DFT results

* CuAl<sub>5</sub> (Pmmn, orthorhombic), 4.5 GPa: r2SCAN maximum first-shell bond length around copper 2.792 angstrom, relative volume change -4.224 %
* Cd<sub>8</sub>Se<sub>3</sub>Te<sub>5</sub> (Pm, monoclinic), -3.6% uniaxial deformation along [010]: LDA E<sub>strained</sub> − E<sub>unstrained</sub> 5.980 meV atom⁻¹, uniaxial normal stress (compression negative) -1.630 GPa
* CaCo<sub>6</sub>Ge<sub>3</sub>Si<sub>3</sub> (P-6m2, hexagonal), 3 GPa: PBE atomic volume 13 Å³/atom
* Al<sub>3</sub>P<sub>2</sub>As (P3m1, trigonal): PBEsol (remark: without LO-TO splitting) highest phonon wavenumber at q = 0 (without LO–TO splitting) 434 cm-1